First-principles data

According to rev-vdW-DF2//r²SCAN+rVV10, benzotriazole adsorbed on bare α-Al2O3(0001) (molecular adsorption, coverage 0.73 nm⁻²) has an adsorbate binding energy E$_b$ (more negative = stronger binding) of -1.90 eV.
According to RPBE//r²SCAN+rVV10, the etch step (*Ge)(*GeH)(*Si)Si(OH) + HCl(g) → (*Ge)(*GeH)(*Si)SiCl + H2O(g) (HCl replacing OH) on Si$_{0.5}$Ge$_{0.5}$(100) fully covered by OH–Si–Ge–H dimers, with the adsorbates on alternating sides of the row (reactant geometry at Si: r(Si–O) = 1.66, r(Si–Si) = 2.36, r(Si–Ge) = 2.40 and 2.47 Å, scissile bond 1.66 Å, A$_{cell}$ = 1.22 nm²) (remark: not checked against measurements; one random arrangement of the alloy) has a reactant adsorption energy (negative if bound) of -0.15 eV, an overall reaction energy (isolated reactants to isolated products) of -0.23 eV, an energy change on forming the adsorbed products from the separated reactants of -0.10 eV and a desorption energy E$_{des}$ of the volatile product of -0.14 eV.
At the harmonic transition-state theory on rev-vdW-DF2 level, the reaction Mo(N(CH3)2)4(NH)* → Mo(N(CH3)2)4* + NH* on Mo/N-terminated β-Mo2N(001) (remark: this method missed its lab check on barriers) shows a decadic logarithm of the forward rate coefficient in s⁻¹ at 200 °C of 0.8, a decadic logarithm of the forward rate coefficient in s⁻¹ at 300 °C of 2.9, a decadic logarithm of the forward rate coefficient in s⁻¹ at 400 °C of 4.4 and a base-10 logarithm of the per-site reverse rate constant in s⁻¹ at 300 °C and unit coverages of 4.7.
At the HSE06 on r²SCAN geometries level, a Zn atom (with a share of the trapped electrons; neighbours O at 1.89, 1.98 and 2.00 Å; nearest metal In at 2.68 Å; 2.27 Å from the defect) at an O vacancy holding one H (charge -1; as H on metal; the missing O was bonded to 1 In, 1 Ga and 2 Zn; nearest metals Ga at 2.0 Å, In at 2.1 Å, Zn at 2.3 Å, Zn at 2.4 Å and In at 3.6 Å) in a-InGaZnO$_4$ (remark: such values missed their lab check; a learned potential made the glass; it may ionize in a larger cell; metals trap two of the electrons, and in HSE06 such forms are almost never as stable as charge +1) shows a nuclear quadrupole coupling constant C_Q of ⁶⁷Zn of -25.6 MHz and an EFG asymmetry parameter η of 0.34.
According to r2SCAN, F on O's site in amorphous In-Ga-Zn oxide (In:Ga:Zn = 3:1:2) (at an O site originally bonded to Zn at 1.96 Å, Zn at 2.05 Å, In at 2.11 Å, In at 2.31 Å, Fermi level at the conduction band minimum, against ½F2 and ½O2) (remark: a learned potential made the glass; not checked against measurements; one site in one model) has a formation energy in charge state +1 of -1.64 eV.
At the r2SCAN level, Mo at the Hf position (Mo$_{\mathrm{Hf}}$) in monoclinic HfO$_2$ [P2$_1$/c] (q = +2) shows a distance of the molybdenum atom from its nominal lattice position of 0.06 angstrom.
According to LAK on r²SCAN geometries, an In atom (neighbours O at 2.08, 2.13, 2.17, 2.18, 2.25 and 2.36 Å; nearest metal Ga at 2.98 Å; 6.02 Å from the defect) at an O vacancy holding one H (charge 0; as H on metal; the missing O was bonded to 2 In and 1 Ga; nearest metals Ga at 1.6 Å, In at 2.2 Å, In at 2.7 Å, Ga at 3.1 Å and Ga at 3.4 Å) in indium gallium oxide (amorphous, 1 In per 2 Ga) (remark: not checked against measurements; a learned potential made the glass; the isotropic part lacks core polarization; this form is never the stable one in HSE06) has an A$_{iso}$(¹¹⁵In) of 251 MHz, a principal hyperfine parameter A$_{ii}$ of ¹¹⁵In (smallest in magnitude) of 243 MHz, a ¹¹⁵In A-tensor principal value (middle by absolute value) of 244 MHz and a largest-magnitude principal value of the ¹¹⁵In hyperfine tensor of 266 MHz.
According to r²SCAN+rVV10, the etch step H(g) → H (on its neighbour O), with none of the surface's bonds parted (the first reaction of H• near the Si-O back bond of (*O)2(*S)SiF; S in place of one of the site's O neighbours) on SiO$_2$(101) (α-cristobalite) with a surface hydroxyl density of 4.9 nm⁻² in the form of single silanols (1.63 nm² supercell) (remark: this method missed its lab check on barriers; another bond may react more easily; semilocal DFT tends to lower or remove radicals' barriers) has an activation energy from the adsorbed state of 1.45 eV, a TS energy relative to separated reactants of 1.37 eV, a reverse barrier of 0.65 eV and a largest cumulative energy rise between any state and a later one on the reaction pathway of 1.45 eV.
According to HSE06, oxygen vacancy with incorporated nitrogen near the interface between amorphous Al$_2$O$_3$ and the amorphous InGaZn$_4$O$_7$ beneath it (5.2 Å into the a-Al$_2$O$_3$ from interface 1) (remark: one site in one model; this method missed its lab check) has an isotropic N-14 hyperfine coupling constant of the atom with the largest spin density, charge state 0 of 24.3 MHz.
At the rev-vdW-DF2 level, the reaction Ru(CH3C(O)CHC(CH2)O)(acac)(CO)2* → Ru(acac)(CO)2* + CH3C(O)CHC(CH2)O* on Ru(0001) precovered with 15.7 Si per nm² (1.59 nm² cell, acac: acetylacetonate) (remark: this method missed its lab check on clean surfaces' barriers; the search may have missed a lower arrangement of the layer; the barrier may be far too high, as the top wasn't joined to the reactant; no saddle, as the path falls straight to the products; further bonds break past the saddle) shows a highest energy on the proposed pathway, referenced to products adsorbed on separate slabs of 2.44 eV.
According to PBEsol + Landauer transport, the asymmetric 46.4° grain boundary (12 -11 5)/(16 -3 -5) (Σ29) in fcc Al (remark: the same calculation in r2SCAN missed its lab check; a lower structure may exist) has a resistance–area product (RA) of 0.290 fΩ m², an electron reflection coefficient R (mean), (12 $\bar{1}$1 5) side incidence of 29.0 %, an electron reflection coefficient R (mean), (16 $\bar{3}$ $\bar{5}$) side incidence of 31.6 % and a Landauer–Büttiker conductance per unit area of 1.044 ×10¹⁵ S/m².
According to harmonic transition-state theory on RPBE//rev-vdW-DF2, RhH* dissociation to Rh* and H* on the Rh(111) surface has a decadic logarithm of the forward rate coefficient in s⁻¹ at 200 °C of 10.3, a decadic logarithm of the forward rate coefficient in s⁻¹ at 300 °C of 10.7, a decadic logarithm of the forward rate coefficient in s⁻¹ at 400 °C of 11.1 and a base-10 logarithm of the per-site reverse rate constant in s⁻¹ at 300 °C and unit coverages of 11.7.